DFT results

Sc3In2N5 (space group R-3m), +3% biaxial strain in the (0001) plane by GGA-PBEsol -> volume 12.3 Å³ per atom